Computed values

Formula & Symmetry & Theory & Result \\
\hline
emplectite BiCuS$_{2}$ & - & the study of doping limits (r2SCAN+rVV10, against HSE06's band edges) & n-type Fermi-level pinning position below the conduction band edge 0.31 eV; p-type dopability limit above the valence band edge 0.06 eV; max(n-type doping limit below CBM, p-type doping limit above VBM) 0.31 eV \\
sodium metathioborate (NaBS$_{2}$) & R-3c, No. 167 & the study of doping limits (r2SCAN, against HSE06's band edges) & n-type Fermi-level pinning position below the conduction band edge 1.25 eV \\
NaZn2InTe4 & I-42m & the study of doping limits (r2SCAN, against HSE06's band edges) & n-type Fermi-level pinning position below the conduction band edge 0.423 eV; p-type dopability limit above the valence band edge 0.90 eV \\
Sr$_{2}$GaSe$_{4}$ & P2$_{1}$/c, No. 14 & the study of doping limits (r2SCAN+rVV10, against HSE06's band edges) & n-type Fermi-level pinning position below the conduction band edge 0.33 eV; p-type dopability limit above the valence band edge 0.30 eV; max(n-type doping limit below CBM, p-type doping limit above VBM) 0.33 eV \\
ZrGe$_{2}$O$_{6}$ & C2/c, No. 15 & the study of doping limits (r2SCAN, against HSE06's band edges) & n-type Fermi-level pinning position below the conduction band edge 1.05 eV \\
rocksalt strontium monosulfide & - & the study of doping limits (r2SCAN, against HSE06's band edges) & n-type Fermi-level pinning position below the conduction band edge -1.39 eV; p-type dopability limit above the valence band edge -0.37 eV; max(n-type doping limit below CBM, p-type doping limit above VBM) -0.37 eV \\
ZnSiAsP & I212121 & the study of doping limits (r2SCAN, against HSE06's band edges) & n-type Fermi-level pinning position below the conduction band edge 0.15 eV; p-type dopability limit above the valence band edge -0.20 eV; minimum of the electron and hole doping limits -0.20 eV \\
AlSiCN & P3m1, No. 156 & the study of doping limits (r2SCAN, against HSE06's band edges) & n-type Fermi-level pinning position below the conduction band edge 0.734 eV; p-type dopability limit above the valence band edge 0.70 eV \\
BeGeP$_{2}$ & I-42d, No. 122 & the study of doping limits (r2SCAN, against HSE06's band edges) & n-type Fermi-level pinning position below the conduction band edge -0.20 eV; p-type dopability limit above the valence band edge -0.16 eV; minimum of the electron and hole doping limits -0.20 eV \\
Pr$_{3}$Si$_{2}$S$_{8}$Br & C2/c, No. 15 & the study of doping limits (r2SCAN, against HSE06's band edges) & n-type Fermi-level pinning position below the conduction band edge 0.71 eV; p-type dopability limit above the valence band edge 0.67 eV \\
ZnGa$_{2}$GeN$_{4}$ & I-42m, No. 121 & the study of doping limits (r2SCAN+rVV10, against HSE06's band edges) & n-type Fermi-level pinning position below the conduction band edge 0.297 eV; p-type dopability limit above the valence band edge 1.78 eV \\
BaSi$_{7}$P$_{10}$ & P1, No. 1 & the study of doping limits (r2SCAN, against HSE06's band edges) & n-type Fermi-level pinning position below the conduction band edge -0.66 eV; p-type dopability limit above the valence band edge 0.10 eV; max(n-type doping limit below CBM, p-type doping limit above VBM) 0.10 eV \\